Calculated properties

Formula  Space group  System  Theory  Remark  Result  measured
tetragonal Ni6AlSi  P4/mmm, tetragonal  -  PET-OMat-S (machine-learned potential)  -  formation energy -0.45 eV per atom  -
monoclinic Lu2B2O4SeS  Cm, monoclinic  -  HSE06  -  calculated smallest direct gap 4.309 eV  -
trigonal Au4Ge4BiSb3  P3m1, trigonal  -  TPSS  doubtful: it includes the strain energy of another functional's geometry  energy of mixing from AuGeBi and AuGeSb in the P3m1 structure 3.542 meV/atom  -
Ta2O5  Pmmn  -1% biaxial strain in the (001) plane  r²SCAN  -  lowest optical phonon at the zone centre (negative if imaginary) 25.22 cm⁻¹; mean lattice thermal conductivity at 300 K 10.87 W/(m K); mean lattice thermal conductivity at 300 K with a single isotope of each element 10.88 W/(m K)  Ta2O5 (phase not stated): thermal conductivity = 0.2 W/(m K) (thin film coating, photothermal displacement)
monoclinic Tl3TeBr  C2/m, monoclinic  +1.5% biaxial strain parallel to (100)  HLE17  -  calculated smallest direct gap 1.422 eV  -
monoclinic In2SbGaAlAs5  Cm, monoclinic  under uniaxial strain of +4.5% in the [001] direction, other dimensions fixed  r²SCAN  -  calculated band gap 0.44 eV  -
tetragonal PbAgO2  P4/mmm, tetragonal  -  LDA  -  volume 14.3 Å³ per atom  -
Rb3BrI2  P-3m1  -  N12  -  static dielectric constant 6.4  -
trigonal selenium  P3_121, trigonal  (11-20) biaxial strain, ε_∥ = +1.6%, ε_⊥ = 0  HSE06+D3(BJ)  -  calculated band gap 1.51 eV  unstrained Se (P3121): band gap = 1.8 eV (298 K)
tetragonal Na3Cd2Cl7  I4/mmm, tetragonal  -  r2SCAN+D3(BJ)  -  lowest optical phonon at the zone centre (negative if imaginary) -93.05 cm⁻¹; mean electronic relative permittivity 2.787; long-wavelength refractive index (mean over directions) 1.669; birefringence (extraordinary less ordinary index) -0.013  -
hexagonal HgScAu2Si2  P-6m2, hexagonal  -  r²SCAN  -  calculated band gap 0.00 eV  -
cubic HfCo3  Pm-3m, cubic  -  r²SCAN  -  volume 12.7 Å³ per atom  -